Q: What does GFN1-xTB (tight binding) give for Ga4PAs2Sb [Pm] (-3.6% equibiaxial strain in (001), other strain components zero)?
A: The energy relative to the unstrained cell is 31.06 meV/atom and the mean in-plane stress, positive in tension is -6.074 GPa.

Q: What does PW91 give for potassium hexachlorostannate(IV) [Fm-3m] (uniaxial strain ∥ [110]: +1.2%)?
A: The energy relative to the unstrained cell is 0.106 meV/atom and the uniaxial stress, positive in tension is 0.168 GPa.

Task: estimate the MACE-MPA-0 (machine-learned potential) result for Al2BiLaO6 [R32] (+3% (0001) biaxial strain).
Answer: energy relative to the unstrained cell 24.17 meV/atom and mean in-plane stress, positive in tension 11.02 GPa

Q: What does GGA-PBE give for AlIn2ScN4 [P4mm] (uniaxial strain ∥ [110]: +2.4%)?
A: The energy relative to the unstrained cell is 3.947 meV/atom and the uniaxial stress, positive in tension is 4.471 GPa.

Task: estimate the SevenNet-l3i5 (machine-learned potential) result for AlGaInAs3 [Cm] (uniaxial strain ∥ [001]: +1%).
Answer: energy relative to the unstrained cell 0.424 meV/atom and uniaxial stress, positive in tension 0.537 GPa

Q: What does PET-MAD-S 1.6 (machine-learned potential) give for TaNb4N5 [Cm] (-1.5% biaxial strain in the (001) plane)?
A: The energy relative to the unstrained cell is 9.810 meV/atom and the mean in-plane stress, positive in tension is -9.659 GPa.

Q: What does r²SCAN give for Hg2Cd4SSe5 [P3m1] (uniaxial strain ∥ [0001]: -0.5%)?
A: The energy relative to the unstrained cell is 0.162 meV/atom and the uniaxial stress, positive in tension is -0.295 GPa.

Q: What does PET-OMAD-S (machine-learned potential) give for Al5Zn2Cu3 [Cm] (uniaxial strain ∥ [001]: +2.4%)?
A: The energy relative to the unstrained cell is 1.758 meV/atom and the uniaxial stress, positive in tension is 1.559 GPa.